Simulation summary

## orthorhombic Cr1 V1 W1 (space group Fmm2)
WC results
remark: doubtful: it includes the strain energy of another functional's geometry
mixing enthalpy with respect to I4/mmm V2W and I4/mmm Cr2W: -71.77 meV atom⁻¹